{"formula": "Ni₂NpGe₂", "sg": "I4/mmm", "case": "(100) slab, 4.0 Å thick film", "xc": "DFT (PBEsol)", "remark": "not the ground state", "surface formation energy [J m-2]": 1.58}
{"formula": "NiNb₄As", "sg": "P4/mcc", "case": "(101) slab, 7.8 Å thick film", "xc": "MACE-MPA-0 (machine-learned potential)", "surface formation energy [J m-2]": 1.92}
{"formula": "sodium nickel oxide (NaNiO₂)", "sg": "Pmmn", "case": "(010) slab, 6.8 Å thick film", "xc": "r2SCAN meta-GGA", "surface formation energy [J m-2]": 0.28}
{"formula": "CdFrP", "sg": "P4/nmm", "case": "(100) slab, 15.7 Å thick film", "xc": "HSEsol+SOC", "remark": "doubtful: it includes the strain energy of another functional's geometry", "surface formation energy [J m-2]": 0.43}
{"formula": "BiTiHf", "sg": "Pnma", "case": "(100) slab, 10.9 Å thick film", "xc": "rev-vdW-DF2", "remark": "doubtful: it includes the strain energy of another functional's geometry", "surface formation energy [J m-2]": 1.81}
{"formula": "InNi₂La₂", "sg": "P4/mbm", "case": "(100) slab, 11.3 Å thick film", "xc": "WC", "remark": "doubtful: it includes the strain energy of another functional's geometry", "surface formation energy [J m-2]": 1.38}
{"formula": "Ti2Nb2C3N", "sg": "R-3m", "case": "(11-20) surface, 7.7 Å film", "xc": "r2SCAN+SOC", "remark": "doubtful: it includes the strain energy of another functional's geometry", "surface formation energy [J m-2]": 3.26}
{"formula": "BiBaLi", "sg": "P6₃/mmc", "case": "(11-20) slab, 9.9 Å thick film", "xc": "vdW-DF-cx", "surface formation energy [J m-2]": 0.80}
{"formula": "LaO₂", "sg": "P-1", "case": "(100) slab, 8.8 Å thick film", "xc": "DFT (PBEsol)", "surface formation energy [J m-2]": 0.71}
{"formula": "NiTaGe", "sg": "Pnma", "case": "(010) slab, 5.6 Å thick film", "xc": "r2SCAN meta-GGA", "surface formation energy [J m-2]": 2.48}
{"formula": "La2Rh2Pd", "sg": "P4/mbm", "case": "(100) surface, 3.7 Å film", "xc": "r2SCAN meta-GGA", "surface formation energy [J m-2]": 1.06}
{"formula": "HfNbMnCo", "sg": "F-43m", "case": "(110) surface, 8.7 Å film", "xc": "SevenNet-0 (machine-learned potential)", "surface formation energy [J m-2]": 1.85}
{"formula": "dicobalt germanide (Co₂Ge)", "sg": "Pnma", "case": "(100) slab, 7.4 Å thick film", "xc": "MACE-MPA-0 (machine-learned potential)", "surface formation energy [J m-2]": 1.67}
{"formula": "CuNi₂Ge₄", "sg": "R-3m", "case": "(0001) slab, 16.2 Å thick film", "xc": "r2SCAN meta-GGA", "surface formation energy [J m-2]": 1.06}
{"formula": "PdLaGe₂Si", "sg": "I4mm", "case": "(100) slab, 4.4 Å thick film", "xc": "DFT (PBEsol)", "surface formation energy [J m-2]": 1.01}
{"formula": "Tl₃Ca", "sg": "Pm-3m", "case": "(111) slab, 11.0 Å thick film", "xc": "r2SCAN meta-GGA", "surface formation energy [J m-2]": 0.45}
{"formula": "Ti₃Zr₂C₅", "sg": "Immm", "case": "(001) slab, 7.9 Å thick film", "xc": "HSE06 hybrid DFT", "remark": "doubtful: it includes the strain energy of another functional's geometry", "surface formation energy [J m-2]": 3.58}
{"formula": "Sn₃ZnMg₄", "sg": "P4/mmm", "case": "(110) slab, 9.1 Å thick film", "xc": "DFT (PBEsol)", "surface formation energy [J m-2]": 0.61}
{"formula": "Pt₂Fe", "sg": "P6₃/mmc", "case": "(11-20) slab, 8.6 Å thick film", "xc": "DFT-LDA", "remark": "doubtful: it includes the strain energy of another functional's geometry", "surface formation energy [J m-2]": 2.33}
{"formula": "Ti3Rh", "sg": "Cmcm", "case": "(001) surface, 13.1 Å film", "xc": "HSE06 hybrid DFT", "remark": "doubtful: it includes the strain energy of another functional's geometry", "surface formation energy [J m-2]": 2.29}
{"formula": "AuAsO4", "sg": "I-4", "case": "(100) surface, 15.1 Å film", "xc": "r2SCAN meta-GGA", "surface formation energy [J m-2]": 0.45}
{"formula": "hcp Co", "sg": "P63/mmc", "case": "(0001) surface, 9.9 Å film", "xc": "r2SCAN meta-GGA", "surface formation energy [J m-2]": 2.28, "experiment": "Co (β (HCP), P63/mmc): mean surface energy = 2.1 J/m²"}
{"formula": "Ga₃NiY₃Si₂", "sg": "P-62m", "case": "(10-10) slab, 11.8 Å thick film", "xc": "DFT (PBEsol)", "surface formation energy [J m-2]": 1.23}
{"formula": "Ti₂ScKO₆", "sg": "C2/c", "case": "(001) slab, 8.8 Å thick film", "xc": "MACE-MPA-0 (machine-learned potential)", "surface formation energy [J m-2]": 0.71}
{"formula": "Nb₂LiNaSe₄", "sg": "P-3m1", "case": "(10-10) slab, 12.1 Å thick film", "xc": "DFT (PBEsol)", "surface formation energy [J m-2]": 1.20}
{"formula": "InScN₂", "sg": "Pmc2₁", "case": "(010) slab, 6.1 Å thick film", "xc": "DFT (PBEsol)", "surface formation energy [J m-2]": 1.30}
{"formula": "NbW3", "sg": "Fm-3m", "case": "(110) surface, 6.7 Å film", "xc": "HSE12s+SOC", "remark": "doubtful: it includes the strain energy of another functional's geometry", "surface formation energy [J m-2]": 3.65}
{"formula": "Cu₂AuY₃Mg₃", "sg": "P-62m", "case": "(10-10) slab, 12.8 Å thick film", "xc": "r2SCAN meta-GGA", "surface formation energy [J m-2]": 1.26}
{"formula": "ReUB₄", "sg": "Cmmm", "case": "(010) slab, 9.3 Å thick film", "xc": "DFT (PBEsol)", "surface formation energy [J m-2]": 3.04}
{"formula": "Al₂PdFe", "sg": "P4/mmm", "case": "(110) slab, 8.3 Å thick film", "xc": "DFT (PBEsol)", "surface formation energy [J m-2]": 2.10}
{"formula": "Ag₂RhSr₄", "sg": "C2/m", "case": "(110) slab, 13.2 Å thick film", "xc": "HSE06 hybrid DFT", "remark": "doubtful: it includes the strain energy of another functional's geometry", "surface formation energy [J m-2]": 0.57}
{"formula": "PdCs₂S₂", "sg": "Immm", "case": "(010) slab, 18.4 Å thick film", "xc": "optB86b-vdW", "remark": "doubtful: it includes the strain energy of another functional's geometry", "surface formation energy [J m-2]": 0.60}